Calculated properties

r2SCAN+rVV10 gives the (001) facet of GaY5S9 [P-1] (outermost layer 2 S, subsurface Y, from the bulk band edges) an electron affinity of 4.14 eV.

HSE06 gives the (112) facet of SrFe2P4O14 [P-1] (outermost layer O, subsurface a half-occupied layer of O and O, from the bulk band edges) an electron affinity of 5.89 eV.

HSE06 predicts that the (101) surface of AgInTeS [I212121] (ending in Te over In, from the bulk band edges) has an electron affinity of 4.60 eV.

r2SCAN predicts that the (101) facet of RuSrO4 [I4_1/a] (outermost layer Sr, subsurface O, from the bulk band edges) has an electron affinity of 3.37 eV.

r2SCAN+U gives the (010) facet of Ta2MnZn2O8 [C2/c] (outermost layer 2 O, subsurface Zn2MnO2 (out of Zn2MnTa2O2), 2 Ta (out of Zn2MnTa2O2) and 4 O, from the bulk band edges) an electron affinity of 2.40 eV.

HSE06 predicts that the (11-20) facet of W2Ba3O9 [R-3c] (outermost layer Ba3O2, subsurface O, from the bulk band edges) has an electron affinity of 0.23 eV.

HSE06 predicts that the (11-20) facet of Ga4CdSb4S [R3m] (outermost layer Ga4CdSb4S, subsurface Ga4CdSb4S, from the bulk band edges) has an electron affinity of 4.04 eV.

r2SCAN predicts that the (001) facet of KNOF2 [Pnma] (outermost layer O, subsurface K, from the bulk band edges) has an electron affinity of 3.03 eV.

HSE06 predicts that the (100) facet of half-Heusler RhTiSb [F-43m] (outermost layer TiSb, subsurface Rh, from the bulk band edges) has an electron affinity of 2.97 eV.

r2SCAN+rVV10 gives the (001) facet of Cd2GeSiAs4 [I-4] (outermost layer a half-occupied layer of As, subsurface CdSi, from the bulk band edges) an electron affinity of 4.63 eV.

HSE06 gives the (11-1) facet of WCaO4 [P2/c] (outermost layer O, subsurface O and O, from the bulk band edges) an electron affinity of 3.55 eV.

HSE06 predicts that the (110) facet of c-BAs (outermost layer BAs, subsurface BAs, from the bulk band edges) has an electron affinity of 3.62 eV.

HSE06 predicts that the (010) surface of Rb2S5 [P212121] (ending in half a plane of Rb2S2 over S, S, S, RbS, RbS, S, S, S and Rb2S2, from the bulk band edges) has an electron affinity of 2.27 eV.

r2SCAN+U predicts that the (110) facet of CrCsP2O7 [P2_1/c] (outermost layer O, subsurface CsO and Cs, from the bulk band edges) has an electron affinity of 2.64 eV.

r2SCAN+rVV10 gives the (100) surface of Na2Ga2GeSe6 [Fdd2] (ending in Se over Na, from the bulk band edges) an electron affinity of 3.84 eV.

HSE06 gives the (001) surface of Ti2Si2O7 [C2/m] (ending in O over Si, from the bulk band edges) an electron affinity of 7.44 eV.